Computed values

(100) Cu₂AgMg surface in I-4m2, 9.6 Å film
functional: DFT (LDA)
electronic DOS in a window of about ±0.2 eV centered on the Fermi energy: 0.398 states/eV per atom

HfZrB4 in P6/mmm
functional: WC
electronic DOS in a window of about ±0.2 eV centered on the Fermi energy: 0.109 states/eV per atom

AlZnBa₂ in R3m
functional: DFT (r2SCAN)
electronic DOS in a window of about ±0.2 eV centered on the Fermi energy: 1.022 states/eV per atom
mean carrier speed at the Fermi energy: 2.526 10⁵ m/s

MgPd6Ag5 in Cmmm, (010) surface, 18.0 Å film
functional: MS0
electronic DOS in a window of about ±0.2 eV centered on the Fermi energy: 0.502 states/eV per atom

MnCoCaGe₂ in I-4m2
functional: WC
electronic DOS in a window of about ±0.2 eV centered on the Fermi energy: 0.472 states/eV per atom
spin polarization P close to the Fermi level: -13.48 %
largest local spin magnetic moment μ_spin: 2.620 μB

Ca2Ir2Al3 in C2/m, (100) surface, 9.4 Å film
functional: DFT-PBEsol
electronic DOS in a window of about ±0.2 eV centered on the Fermi energy: 0.555 states/eV per atom

AlMoSb in I4mm
functional: DFT (LDA)
electronic DOS in a window of about ±0.2 eV centered on the Fermi energy: 0.128 states/eV per atom

AlZn₂Y₂, slab cut parallel to the (100) plane, about 10 Å thick (on the ordered crystal's own axes), with Gd for the outermost Y
functional: DFT (r2SCAN)
electronic DOS in a window of about ±0.2 eV centered on the Fermi energy: 0.727 states/eV per atom
spin polarization P close to the Fermi level: -5.15 %
largest local spin magnetic moment μ_spin: 7.389 μB